Calculated properties

A native Sn interstitial in alpha-SnSe in Pnma, no. 62 (defect formation energy minimized over growth conditions) was studied in r2SCAN+rVV10 with HSE06 band edges (remark: further charges may be stable), where its defect formation enthalpy with the Fermi energy at midgap equals 2.32 eV.